rhombohedral KIrSe2 (space group R-3m, rhombohedral), lattice parameters set to KIrS2 values by MACE-MPA-0 (machine-learned potential) → shear modulus (VRH average) 34.97 GPa, modulus of elasticity (Hill average) 94.04 GPa, c11 185.0 GPa, c12 90.55 GPa, c13 76.09 GPa, c33 103.9 GPa
Fe3GeO4 (space group I-42m), at 3 GPa by r²SCAN (remark: not the ground state) → dilatation ΔV/V -2.044 %
monoclinic Ag2CdSnSe3Te (space group Cm, monoclinic) by PBEsol → volume per atom 28.5 Å³/atom
orthorhombic AlGa2NAs2 (space group Imm2, orthorhombic) by MACE-MPA-0 (machine-learned potential) (remark: doubtful: it relaxed to a cell whose proportions differ from the given one's by over 8%) → volume per atom 18.5 Å³/atom
triclinic C18H12F4 (space group P-1, triclinic), uniaxially strained by +1% along [010] by non-SCC DFTB+LJ (tight binding) (remark: doubtful) → directional harmonic mean hole mass ⟨1/m_h*⟩⁻¹ 3.256 m_0
orthorhombic Ag2PdO2 (space group Immm, orthorhombic), -1% biaxial strain parallel to (010) by PBEsol → lowest zone-center optical phonon frequency (negative if imaginary) 30.34 cm⁻¹
cubic CdS (space group F-43m, cubic), strained +1.5% in shear between [110] and [001] by r²SCAN → conduction-band effective mass 0.15 m_0 [measured: unstrained CdS (wurtzite, P63mc): electron mass = 0.208 m_e]
trigonal V3FeAl2C2 (space group P3m1, trigonal) by LDA → total magnetic moment per atom 0.22 μ_B/atom
monoclinic Co2NiCu2 (space group C2/m, monoclinic), uniaxially strained by -1% along [010] by PBEsol → maximum distance from Co to its first-shell neighbors 2.539 Å, mean transverse strain ε_trans 0.299 %
TaMnNi5Rh (space group Pmmm), +1.6% uniaxial strain along [010], other dimensions held by PBEsol → total magnetic moment per atom 0.51 μ_B/atom
rhombohedral Ga3AsTe3 (space group R3m, rhombohedral) by PET-OMAD-S (machine-learned potential) → volume per atom 26.5 Å³/atom
orthorhombic RuAl2 (space group Fddd, orthorhombic), uniaxially strained by +1.2% along [010] by AM05 → ΔE vs. the undeformed cell 1.883 meV/atom, uniaxial stress (+ tensile, − compressive) 3.654 GPa
monoclinic Rh2Pt4In7Sn (space group Pm, monoclinic), uniaxially strained by +1.6% along [100] by r²SCAN → lattice constant a 7.335 Å, unit-cell edge length b 4.138 Å, c lattice constant 9.926 Å, calculated density 10.85 g/cm³, average nearest-neighbor distance 2.698 Å, shortest center-to-vertex distance in the Rh coordination polyhedron 2.721 Å
orthorhombic Sr3Cu2Sn2 (space group Immm, orthorhombic) by PET-MAD-S 1.6 (machine-learned potential) → lowest zone-center optical phonon frequency (negative if imaginary) 46.09 cm⁻¹
monoclinic BiSe2 (space group C2/m, monoclinic), +1.5% biaxial strain parallel to (001) by HSE06+D3(BJ) → computed band gap 1.25 eV
rhombohedral graphite (C) (space group R-3m, rhombohedral), uniaxially strained by +1.5% along [11-20] by vdW-DF2 → ΔE vs. the undeformed cell 5.981 meV/atom, uniaxial stress (+ tensile, − compressive) 13.67 GPa
CoPd2Ge4 (space group C2/m) by r²SCAN → volume per atom 15.7 Å³/atom
hexagonal ordered Si0.5Ge0.5 (space group P6_3mc, hexagonal) by HSE06 → Debye temperature (elastic) 480.2 K
orthorhombic LaScPtCoZn4 (space group Amm2, orthorhombic) by r2SCAN+rVV10 → ΔE_f -0.40 eV atom⁻¹
rhombohedral NbSeSH (space group R3m, rhombohedral), uniaxially strained by -1.5% along [11-20] by DD-r2SCANH → computed smallest direct gap 2.919 eV
hexagonal MgZrTe2 (space group P6_3/mmc, hexagonal), P = 2 GPa by r²SCAN → directional harmonic mean hole mass ⟨1/m_h*⟩⁻¹ 0.613 m_0
monoclinic Ag2PbSiSe2Te2 (space group C2, monoclinic) by LDA → computed band gap 0.70 eV
Cu2HgSnSe2S2 (space group Fmm2), +1.6% biaxial strain in the (001) plane by r²SCAN → maximum distance from Cu to its first-shell neighbors 2.442 Å, ε_⊥ (normal to the (001) plane) -2.131 %
Pt2CuAl (space group P2/m), +2% uniaxial strain along [001] by EAM (force field) (remark: doubtful: it relaxed to a cell whose proportions differ from the given one's by over 8%) → volume per atom 14.1 Å³/atom
Pb2ZnTe3 (space group Immm) by PBEsol → lowest zone-center optical phonon frequency (negative if imaginary) -90.67 cm⁻¹
rhombohedral ordered Sn0.5Ge0.25Si0.25 (space group R-3m, rhombohedral), +1.2% biaxial strain parallel to (11-20) by r²SCAN (remark: doubtful) → ΔE vs. the undeformed cell 2.423 meV/atom
Hf3S (space group P6322) by PBEsol (remark: without LO-TO splitting) → top zone-centre optical mode 434 cm⁻¹
hexagonal PtMo2Se2Te4 (space group P-6m2, hexagonal) by r²SCAN → density of states within about 0.2 eV of the Fermi energy 0.356 states/eV per atom
monoclinic TaMnAu6 (space group C2/m, monoclinic) by BEEF-vdW → density of states within about 0.2 eV of the Fermi energy 0.495 states/eV per atom, spin polarization near the Fermi level -18.16 %, maximum local spin moment 4.136 μ_B
hexagonal WTiCrC3 (space group P-6m2, hexagonal), P-6m2-type order, 14% pairs of dissimilar atoms by HSE06 (remark: doubtful: it includes the strain energy of another functional's geometry) → ΔE_f 0.07 eV atom⁻¹
orthorhombic AuS2TaO7 (space group Cmcm, orthorhombic) by rev-vdW-DF2 (remark: doubtful) → directional harmonic mean hole mass ⟨1/m_h*⟩⁻¹ 7.108 m_0
orthorhombic Ba2RuPdZn (space group Imm2, orthorhombic) by MACE-MPA-0 (machine-learned potential) → incompressibility 44 GPa